{"formula": "orthorhombic Ti7WSn2C4P2", "sg": "Aem2, #39", "case": "far pair", "xc": "DFT-r2SCAN", "minimum W–W separation [Å]": 5.600}